* RbZnAs in P-6m2: SCAN calculated electronic band gap 0.5 eV
* MgAg2Te2 in P-3m1: r2SCAN θ_D from elastic constants 205.1 K
* MnOsSi4 in P4/mmm: PBEsol lowest Γ-point phonon frequency excluding acoustic modes (imaginary reported as negative) 84.07 cm-1
* Ru4NiAu in P4/mmm: AM05+SOC (remark: doubtful) magnetic moment 0.1 μB/atom
* LuZnAsO in P4/nmm: LAK (remark: doubtful: it includes the strain energy of another functional's geometry) formation energy per atom -1.9 eV per atom
* CaRhN in P4_2/mmc: r²SCAN+SOC V/N 16 A^3/atom
* BiNbO4 in I4_1/a: r2SCAN formation energy per atom -2.3 eV per atom
* In4AlSb5 in Imm2: PBEsol bulk modulus B_0 45 GPa
* Pd2Ge in I4/mmm: PET-OMat-S (machine-learned potential) formation energy per atom -0.5 eV per atom
* SrBePH in P3m1: TASK calculated electronic band gap 2.4 eV
* ordered Cd0.25Zn0.75O in P-4m2: HLE17 m_e* 0.25 m_0
* Ca4Cu4As2BiSb in Imm2: PBEsol V/N 21 A^3/atom
* HfNb2Te6 in P-31m: vdW-DF-cx V/N 27 A^3/atom
* MnRh2Si in Fm-3m: r2SCAN formation energy per atom -0.8 eV per atom
* HfZrRh2As2 in P-4m2: BEEF-vdW hole effective mass (harmonic mean over directions) 0.296 m_0, G_H 53.30 GPa, modulus of elasticity (Hill average) 142.3 GPa, single-crystal elastic constant C11 223.3 GPa, single-crystal elastic constant C12 91.26 GPa
* In5P2As2Sb in Cm: GFN1-xTB (tight binding) V/N 28 A^3/atom
* VPtGa2 in P4/mmm: PET-OMat-S (machine-learned potential) formation energy per atom -0.3 eV per atom
* YCo2BGe in I4mm: MACE-MPA-0 (machine-learned potential) V/N 14 A^3/atom
* GeP in P-6m2: PBEsol+D3(BJ) DOS within ~0.2 eV of E_F 0.385 states/eV per atom, ⟨v_F⟩ 11.39 10⁵ m/s, E − E(P-3m1) 150.1 meV/atom
* ScAlRh2 in Fm-3m: rev-vdW-DF2 (remark: without LO-TO splitting) ω_max(Γ) 296 cm-1
* HfZrCN in I4_1md: PBEsol formation energy per atom -1.5 eV per atom
* Ti3Ag in P4/mmm: HSE06 calculated electronic band gap 0.0 eV
* Rb2CaMgF6 in Fm-3m, at 3 GPa: r2SCAN (remark: without LO-TO splitting) ω_max(Γ) 510 cm-1
* V4ZnGeC2 in P-6m2: PBEsol bulk modulus B_0 186 GPa